First-principles data

[DFT-r2SCAN] cubic AlNi [Pm3̄m, no. 221], interstitial H, CsCl structure, 108-atom host supercell (remark: the lone H has another site of nearly the same energy): highest principal value of the elastic dipole tensor = 3.9 eV
[CCSD(T)//ωB97X-D3(BJ)] reaction of SiHCl₂NH₂ with NH₃ to form SiCl₂(NH₂)₂ and H₂ in the gas phase: reaction enthalpy at 298 K = -67.4 kJ/mol
[r2SCAN on HSE06 geometries] theta-Al₂O₃, F dopant on an O site paired with a F dopant on an O site, charge +1, spin 1/2, on the O site with 3 Al at a mean 1.83 Å and the O site with 3 Al at a mean 1.79 Å, about C1 symmetry, nucleus: O with 4 Al at 1.76 to 1.98 Å, 1.76 Å from the atom with the most spin (remark: this charge is never the stable one; in a test radical the isotropic part was over 25% off the all-electron value): isotropic ¹⁷O hyperfine coupling a = -59.5 MHz, axial ¹⁷O hyperfine coupling b (A∥ = a + 2b) = -6.68 MHz
[r2SCAN ΔSCF] HfZrO4 [Pc], Sc on Hf's site next to a vacancy of O, polar orthorhombic phase, Hf and Zr in alternate (001) planes, charge -1, on the O site with 2 Hf at 2.13 to 2.25 Å and 2 Zr at 2.13 to 2.26 Å, atom: Sc with 6 O at 2.06 to 2.25 Å, part of the defect (remark: such values missed their lab check, which had only other elements): core-level Sc 2p binding-energy shift (relative to Sc on Hf's site at charge -1) = -1.01 eV, initial-state part of the Sc 2p shift (relative to Sc on Hf's site at charge -1) = -0.33 eV, final-state (screening) part of the Sc 2p shift (relative to Sc on Hf's site at charge -1) = -0.68 eV
[HSE06 on r2SCAN geometries] a-In-Ga-O (cation ratio In:Ga = 1:2), O atom (bonded to 3 Ga at 1.85 to 2.10 Å), no defects, quench #7 (remark: such values missed their lab check; a learned potential made the glass): quadrupole coupling C_Q of ¹⁷O = 5.00 MHz
[DFT-r2SCAN] rock-salt ZrN [Fm3̄m, no. 225], Nb dopant on a Zr site paired with the Zr vacancy, most stable configuration on the diffusion path (remark: a rival form or path lies close; not checked against measurements): lowest principal value of the elastic dipole (positive if it expands the crystal) = -9.8 eV, middle principal value of the elastic dipole (positive if it expands the crystal) = -9.2 eV, highest principal value of the elastic dipole (positive if it expands the crystal) = -9.2 eV
[LC-ωPBE-D3(BJ)/SMD//B3LYP-D4] aqueous-phase Si-O bond breaking of the silylated oxide or low-k film cluster model SiH(CH₃)₂-OSiH₃ by F⁻, associative attack at 1 molar etchant, with 3 more water molecules included explicitly (remark: this method missed its lab check; the change with temperature is unreliable): log10 of the Eyring rate per bond in s⁻¹ (80 °C, 1 mol/L of etchant) = -0.4
[DFT-HSE06] α-quartz SiO₂ [P3₂21, no. 154], Ga dopant on a Si site paired with interstitial Li, charge -1, spin 1/2, about C1 symmetry, nucleus: O with 1 Si at 1.58 Å, 1 Li at 1.82 Å and 1 Ga at 2.01 Å, 2.01 Å from the atom with the most spin (remark: this charge is never the stable one): net p spin on the atom (in its PAW sphere) = 0.005 electrons
[LDA on r2SCAN+rVV10 geometries] a free-standing (101) film of 6 cation layers cut from tetragonal (P42/nmc) Hf0.5Zr0.5O2, indexed on a 3.6 × 3.6 × 5.2 Å cell, Hf and Zr in alternate planes, with 2 H2O taken up on each face, doped with 2 Gd for Hf and 1 O vacancy per 45 Å² cell, dopants in the outermost cation layer at the face with the higher vacuum level before doping (remark: not checked against measurements; sensitive to the arrangement of H): change on doping in the vacuum-level step (face with the higher vacuum level before doping minus face with the lower vacuum level before doping) = -1.55 eV
[transition-state theory on PBEsol with r2SCAN+rVV10's prefactor] lone Cr adatom at a square-microfaceted A step on Ir(111) (remark: the same calculation in r2SCAN+rVV10 missed its lab check on barriers): rate per path of descending the step by a hop (25 °C) = 29000 s⁻¹, rate per path of descending the step by a hop (100 °C) = 1.2e+06 s⁻¹, rate per path of descending the step by a hop (250 °C) = 7.9e+07 s⁻¹, rate per path of descending the step by a hop (400 °C) = 8.1e+08 s⁻¹
[ωB97M-V/SMD//B3LYP-D4 with no outer waters and a literature proton hydration energy] aqueous equilibrium [Hg(C₂H₅NO₂)(OH)]⁺ + H₂O ⇌ [Hg(C₂H₄NO₂)(OH)(H₂O)] + H⁺, ligand, in any protonation state: glycinate (remark: this method missed its lab check; the method's mean absolute error on like measurements is 4.1 log units): pKa at 25 °C = 0.9, standard Gibbs energy of reaction at 25 °C = 4.9 kJ/mol
[ωB97X-D3(BJ)] intermediate in the gas-phase ligand-exchange reaction RuOF₄ + Al(CH₃)₂Cl → RuOClF₃ + Al(CH₃)₂F, singlet state, old and new bonds both present: Al-F distance (bond that the reaction forms) = 1.76 Å, Al-F Mayer bond order (bond that the reaction forms) = 0.66
[rev-vdW-DF2] β-Si₃N₄(0001) covered with NH₂ (6.0 nm⁻²) and NH (6.0 nm⁻²), band of the rock of NH2 bonded to Si (5 modes per cell) at the reacting site before the step Ru(dmbd)(CO)3 → Ru(dmbd)(CO)2* + CO (dmbd = 2,3-dimethylbutadiene), A_cell = 1.5 nm² (remark: such values missed their lab check in r2SCAN+rVV10): harmonic wavenumber (intensity-weighted mean) = 865 cm-1
[r2SCAN with half a core hole] a-In-Zn-O (cation ratio In:Zn = 1:5), mean spectrum of 8 random O atoms, defect-free, melt-quenched sample 2, broadened by 1 eV, energy scale aligned to the experimental peak of ZnO (remark: not checked against measurements; a learned potential made the glass): peak cross-section of the O K-edge absorption (1st of 2 peaks) = 0.96 Mb, peak cross-section of the O K-edge absorption (2nd of 2 peaks) = 1.07 Mb
[HSE06 on r2SCAN geometries] cubic GaSb [F4̄3m, no. 216], V_Ga defect at the 90° Shockley partial with Ga core, Burgers vector 1/6⟨112⟩, line along ⟨110⟩, glide plane (111), core structure: glide set, with the double-period reconstruction, one defect per 17.3 Å of line (remark: the same calculation in r2SCAN missed its lab check in Si; includes the potential of a charged line, which depends on the cell; an electronic state is unsure): binding energy to the dislocation (positive if they attract, Fermi level 0.1 eV above the valence band) = 1.90 eV, binding energy to the dislocation (positive if they attract, Fermi level 0.68 eV above the valence band) = 0.41 eV
[DD-RSH-CAM] HfSiO4 [I41/amd], interstitial Pd (remark: a lower state may be missing; this method missed its lab check on levels): zero phonon line (hole capture at charge 0) = 4.89 eV, relaxation energy (hole capture at charge 0) = 1.33 eV, mean phonon energy (hole capture at charge 0) = 72 meV, lower bound on the Huang Rhys factor (hole capture at charge 0) = 18.6, classical barrier to nonradiative capture (hole capture at charge 0) = 2.39 eV, emission peak if radiative (hole capture at charge 0) = 3.56 eV
[HISS] zinc-blende GaAs, Ta dopant on a Ga site, total magnetic moment 1 μB for q = +1 and 2 μB for q = 0 (remark: this method missed its lab check): transition level above valence band (+1/0) = 0.62 eV, transition level below conduction band (+1/0) = 1.09 eV
[HSEsol] zircon-type ZrSiO₄, La dopant on a Zr site paired with an Y dopant on a Zr site, energetically preferred configuration in each charge state (remark: the supercell may bias an open shell's anisotropy; not checked against measurements): slope of the formation energy with tensile biaxial strain in the (001) plane (charge -1, Fermi level at the valence band top) = -433 meV/%, slope of the formation energy with tensile strain under uniaxial stress along [100] (charge -1, Fermi level at the valence band top, minimum over orientations) = -222 meV/%, slope of the formation energy with tensile strain under uniaxial stress along [100] (charge -1, Fermi level at the valence band top, maximum over orientations) = -188 meV/%
[r2SCAN on HSE06 geometries] anatase TiO₂, Y dopant on a Ti site, charge 0, spin 1/2, about C2v symmetry, nucleus: O with 3 Ti at 1.91 to 2.00 Å, 2.67 Å from the atom with the most spin, mean of 4 alike (remark: a lower, rearranged state exists): net spin on the atom (in its Voronoi cell) = 0.046 electrons
[DFT (LDA)] (Zn + Ta)-doped rutile TiO₂ (12-f.u. cell, Ti sites substituted with 4 Zn and 8 Ta), stress-free P42/mnm cell, most stable ordering found, in the frame of the ideal rutile cell with a ≤ b (remark: the same calculation in r2SCAN+rVV10 missed its lab check; undoped rutile TiO2 comes out much too soft): soft-mode frequency along a = 161 cm-1, soft-mode frequency along b = 161 cm-1, soft-mode frequency along c = 214 cm-1, soft-mode share of the ionic permittivity along a = 0.18, soft-mode share of the ionic permittivity along b = 0.18, soft-mode share of the ionic permittivity along c = 0.11
[LAK + Landauer transport] Ni at the (112̄1)[11̄00] symmetric tilt grain boundary in hcp Ru, substitutional at Ru site, 2.39 solute atoms/nm² (remark: the same calculation in r2SCAN missed its lab check on pure metals' clean boundaries; may not be converged): specific resistance added to the clean boundary's = 0.059 fΩ m², specific resistance = 0.457 fΩ m², mean electron reflection probability = 41.8 %, Landauer conductance per area = 0.9149 ×10¹⁵ S/m²
[PBEsol on HSE06 geometries] rutile GeO₂, Al dopant on a Ge site paired with an Al dopant on a Ge site, charge 0, spin 1, about Cs symmetry, nucleus: Al with 6 O at 1.82 to 1.98 Å, part of the defect, 1.98 Å from the atom with the most spin (remark: not a gapped ground state in this method): quadrupole coupling eQVzz/h of ²⁷Al = 3.06 MHz, net spin on the atom (in its Voronoi cell) = -0.007 electrons
[PBEsol on rescaled r2SCAN geometries] one chlorine atom introduced into the amorphous W₆₄B₂₀N₁₆ structure, in one cell, at the most stable site, with nearby atoms W 2.43, W 2.43, W 2.44, W 2.54, N 2.72, N 2.76, W 2.84 Å away, without zero-point energy (remark: not checked against measurements; a most stable site has a host atom moved to another place, and a lower one may have been missed; a learned potential made the glass): solution energy at the most stable site (per atom, from Cl2 gas) = 0.95 eV
[DFT-r2SCAN] Si(110) with an on-top H monolayer (one per top Si) plus an additional 2.4 HCl per nm², recoil ejection of Cl from the surface, outward normal impulse on the chlorine atom, bound to 1 surface silicon atom and recessed 1.01 Å from the highest atom, 1.25 nm² simulation cell at 0 K: length of its Cl-Si bond to the surface (before the kick) = 2.06 Å, Bader charge of the kicked Cl (before the kick) = -0.75 e